First-principles data

formula & system & functional & remark & result \\
\hline
H-covered Si(001)-2×1 with unrebonded SB steps & reaction Si2H6(g) + H* → SiH3* + SiH4(g) (exchange with a surface group; the molecule's Si atom gives one of its own H atoms to the leaving group, and takes the surface's) at a surface Si atom at a step's edge, 4.73 nm² cell & transition-state theory on rev-vdW-DF2//r2SCAN+rVV10 & not checked against measurements & log10 of the rate of crossing the barrier in s⁻¹ (from the gas at 1 Torr, per free site, 400 °C) -8.0; log10 of the rate of crossing the barrier in s⁻¹ (from the gas at 1 Torr, per free site, 600 °C) -5.5; log10 of the rate of crossing the barrier in s⁻¹ (from the gas at 1 Torr, per free site, 800 °C) -3.9; log10 of the rate of crossing the barrier in s⁻¹ (from the gas at 1 Torr, per free site, 1000 °C) -2.8; log10 of the rate constant of crossing the barrier in s⁻¹ (from the adsorbed state, 400 °C) 0.0; log10 of the rate constant of crossing the barrier in s⁻¹ (from the adsorbed state, 600 °C) 2.7 \\
β-Si3N4(0001) with 6.0 NH2 and 6.0 NH per nm² & etch step (*N)2(*NH)Si(OH) + HF(g) → (*N)2SiF(OH)···*NH2 (HF adding across the Si-N back bond (to *NH)), 1.50 nm² cell & transition-state theory on rev-vdW-DF2//r2SCAN+rVV10 & r2SCAN+rVV10 missed its lab check on barriers; a higher saddle may lie on the way & log10 of the rate of crossing the barrier in s⁻¹ (from the gas at 1 Torr, per free site, 250 °C) -4.0; log10 of the rate of crossing the barrier in s⁻¹ (from the gas at 1 Torr, per free site, 600 °C) -1.4; log10 of the rate constant of crossing the barrier in s⁻¹ (from the adsorbed state, 25 °C) -10.0; log10 of the rate constant of crossing the barrier in s⁻¹ (from the adsorbed state, 250 °C) -0.5; log10 of the rate constant of crossing the barrier in s⁻¹ (from the adsorbed state, 600 °C) 4.5 \\
SiO₂(101) surface (α-cristobalite) bearing 4.9 OH/nm² as single silanols & reaction O-SiPh(OMe)2* + H2O → O-Si(OH)(OMe)2* + C6H6 (co-reactant's ligand exchange; following O-H* + SiPh(OMe)3 → O-SiPh(OMe)2* + MeOH; the grafted Si is bonded to one O of the surface), 1.63 nm² cell & transition-state theory on r2SCAN+rVV10 & this method missed its lab check on barriers & log10 of the rate of crossing the barrier in s⁻¹ (from the gas at 1 Torr, per free site, 100 °C) -15.4; log10 of the rate of crossing the barrier in s⁻¹ (from the gas at 1 Torr, per free site, 200 °C) -11.8; log10 of the rate of crossing the barrier in s⁻¹ (from the gas at 1 Torr, per free site, 300 °C) -9.4; log10 of the rate of crossing the barrier in s⁻¹ (from the gas at 1 Torr, per free site, 400 °C) -7.8; log10 of the rate constant of crossing the barrier in s⁻¹ (from the adsorbed state, 100 °C) -13.5; log10 of the rate constant of crossing the barrier in s⁻¹ (from the adsorbed state, 200 °C) -8.0 \\
(100)-(2×1) Si₀.₅Ge₀.₅ with one F on each dimer atom & etch step (*Ge)2GeF2 + HF(g) → (*Ge)GeF3 + *GeH (HF breaking the Ge-Ge back bond; once the site has reacted with 1 F2), 1.22 nm² cell & transition-state theory on RPBE//r2SCAN+rVV10 & r2SCAN+rVV10 missed its lab check on barriers; one random arrangement of the alloy & log10 of the rate of crossing the barrier in s⁻¹ (from the gas at 1 Torr, per free site, 25 °C) -22.8; log10 of the rate of crossing the barrier in s⁻¹ (from the gas at 1 Torr, per free site, 250 °C) -11.7; log10 of the rate of crossing the barrier in s⁻¹ (from the gas at 1 Torr, per free site, 600 °C) -5.8 \\
H-passivated Ge(001)-(2×1) & reaction SiH2Cl2(g) + H* → SiHCl2* + H2(g) (exchange with a surface group; the two bonds swap partners) at a surface Ge atom, 2.56 nm² cell & transition-state theory on HSE06-D3(BJ)//r2SCAN+rVV10 & not checked against measurements; a lower path may exist & log10 of the rate of crossing the barrier in s⁻¹ (from the gas at 1 Torr, per free site, 300 °C) -13.7; log10 of the rate of crossing the barrier in s⁻¹ (from the gas at 1 Torr, per free site, 400 °C) -11.3; log10 of the rate of crossing the barrier in s⁻¹ (from the gas at 1 Torr, per free site, 500 °C) -9.6; log10 of the rate constant of crossing the barrier in s⁻¹ (from the adsorbed state, 300 °C) -6.0; log10 of the rate constant of crossing the barrier in s⁻¹ (from the adsorbed state, 400 °C) -3.2; log10 of the rate constant of crossing the barrier in s⁻¹ (from the adsorbed state, 500 °C) -1.2 \\
hydrogen-covered GaN(0001) & reaction GeH4(g) + H* → GeH3* + H2(g) (exchange with a surface group; the molecule's H atom bonds to the surface group's H atom, and the rest of the molecule stays on the surface) at a surface Ga atom, H on three top atoms in four, 1.05 nm² cell & transition-state theory on HSE06-D3(BJ)//r2SCAN+rVV10 & not checked against measurements & log10 of the rate of crossing the barrier in s⁻¹ (from the gas at 1 Torr, per free site, 700 °C) 0.0; log10 of the rate of crossing the barrier in s⁻¹ (from the gas at 1 Torr, per free site, 900 °C) 0.7; log10 of the rate of crossing the barrier in s⁻¹ (from the gas at 1 Torr, per free site, 1100 °C) 1.3; log10 of the rate constant of crossing the barrier in s⁻¹ (from the adsorbed state, 700 °C) 5.2; log10 of the rate constant of crossing the barrier in s⁻¹ (from the adsorbed state, 900 °C) 6.5; log10 of the rate constant of crossing the barrier in s⁻¹ (from the adsorbed state, 1100 °C) 7.4 \\
otherwise H-passivated 4H-SiC(112̄0) & reaction H(g) + NH2* → NH* + H2(g) (abstraction by a radical) at a surface Si atom, a neighbouring C bears H, 1.07 nm² cell & transition-state theory on HSE06-D3(BJ)//r2SCAN+rVV10 & r2SCAN+rVV10 missed its lab check on barriers & log10 of the rate of crossing the barrier in s⁻¹ (from the gas at 1 Torr, per free site, 1100 °C) 3.3; log10 of the rate of crossing the barrier in s⁻¹ (from the gas at 1 Torr, per free site, 1350 °C) 3.6; log10 of the rate of crossing the barrier in s⁻¹ (from the gas at 1 Torr, per free site, 1600 °C) 3.8 \\
hydroxylated m-ZrO₂(1̄11), OH_br density = 4.5 nm⁻² (br = bridging) & reaction O-H* + GaMe3 → O-GaMe2* + CH4 (first ligand exchange), 1.33 nm² cell & transition-state theory on ωB97M-V//r2SCAN+rVV10 & r2SCAN+rVV10 missed its lab check on barriers & log10 of the rate of crossing the barrier in s⁻¹ (from the gas at 1 Torr, per free site, 300 °C) 0.7; log10 of the rate of crossing the barrier in s⁻¹ (from the gas at 1 Torr, per free site, 400 °C) 0.5; log10 of the rate constant of crossing the barrier in s⁻¹ (from the adsorbed state, 100 °C) -2.0; log10 of the rate constant of crossing the barrier in s⁻¹ (from the adsorbed state, 200 °C) 1.1; log10 of the rate constant of crossing the barrier in s⁻¹ (from the adsorbed state, 300 °C) 3.1; log10 of the rate constant of crossing the barrier in s⁻¹ (from the adsorbed state, 400 °C) 4.5 \\